When a vacancy–C defect pair (VAl–CAl) in α-Al<sub>2</sub>O<sub>3</sub> [R-3c, No. 167] (charge +1, spin 3/2, about C1 symmetry, nucleus: Al with 6 O at 1.83 to 1.98 Å, 1.87 Å from the atom with the most spin) is calculated with PBEsol on HSE06 geometries (remark: a state with opposed spins is lower; the ground state is unsure; the isotropic part lacks core polarization), the isotropic ²⁷Al hyperfine coupling a is -6.79 MHz and the axial ²⁷Al hyperfine coupling b (A∥ = a + 2b) is 0.27 MHz.